First-principles data

Within DFT-LDA, BaZnInGa2 [#44] is found to have a volume of 22 Å³ per atom.
Mg2CdZnS4 [#156] (biaxially strained by +2.4% in the (0001) plane) was studied in HSE, where its volume equals 23 Å³ per atom.
Within r2SCAN+SOC, BaAgGa2 [#63] is found to have a volume of 25 Å³ per atom.
Within MEAM (force field), TiPd2 [I4/mmm] (-3% uniaxial strain along [100]) is found to have a volume of 15 Å³ per atom.
LaHfSbO6 [P312] (+1% biaxial strain in the (11-20) plane) was studied in BLYP, where its volume equals 16 Å³ per atom.
Within GGA-PBEsol, NbCu2 [#191] is found to have a volume of 13 Å³ per atom.
Mg2CdBN3 [#194] was studied in GGA-PBEsol, where its volume equals 14 Å³ per atom.
PdPt5 [#12] (-0.75% axial strain in the [010] direction) was studied in CHGNet 0.3.0 (machine-learned potential), where its volume equals 16 Å³ per atom.